According to transition-state theory on HSE06-D3(BJ)//r2SCAN+rVV10 with a CCSD(T) cluster correction, the reaction O-GaEt2* + H2 → O-GaHEt* + C2H6 (co-reactant's ligand exchange; following O-H* + GaEt3 → O-GaEt2* + C2H6; the grafted Ga is bonded to one O and one OH of the surface) on α-cristobalite SiO2(101) with a single-silanol surface concentration of 4.9 × 10¹⁴ cm⁻² (calculated in a cell of 1.63 square nanometers) (remark: r2SCAN+rVV10 missed its lab check on barriers) has a log_10 r for barrier crossing from the gas phase (r in s⁻¹ per unoccupied site, p = 1 Torr, T = 100 °C) of -22.3, a log_10 r for barrier crossing from the gas phase (r in s⁻¹ per unoccupied site, p = 1 Torr, T = 200 °C) of -16.6, a log_10 r for barrier crossing from the gas phase (r in s⁻¹ per unoccupied site, p = 1 Torr, T = 300 °C) of -12.9 and a log_10 r for barrier crossing from the gas phase (r in s⁻¹ per unoccupied site, p = 1 Torr, T = 400 °C) of -10.3.